Calculated properties

At the r²SCAN+rVV10 level, Rb3Bi2USe6 (space group C2/m, #12) shows a convex hull distance ΔE_hull of 9 meV per atom, a cohesive energy (E_coh) of 3.64 eV atom⁻¹, a density of 6.01 g/cm3 and a formation energy per atom including spin-orbit coupling of -1.098 eV atom⁻¹.